HSE06 run on zinc-blende Si0.5Ge0.5, P_{Ge}-Sn_{Ge}, an ordered alloy (remark: P_Ge–Sn_Ge(+1) can rearrange into a lower defect; Sn_Ge(0) can rearrange into a lower defect) finished: binding energy for P_{Ge}^+1 + Sn_{Ge}^0 -> (P_{Ge}–Sn_{Ge})^+1 (> 0 is attractive) = 0.02 eV
r2SCAN with HSE06 band edges run on hexagonal rubidium magnesium fluoride, Cl_{F}, site 6h at 0.52 0.04 0.25, in the growth that favours it most finished: E_form (E_F at midgap) = 1.49 eV
r2SCAN+rVV10 run on (001)-oriented ScSbSe3 surface (space group P21/m, No. 11), outermost layer Se, subsurface Se and Sb finished: energy per unit area to cleave the crystal = 17.2 meV/Å², mean in-plane tensile surface stress = 0.0 N/m
r2SCAN run on tetragonal zircon bismuth vanadate, neutral Vac_{O}, O-rich finished: energy of formation = 4.90 eV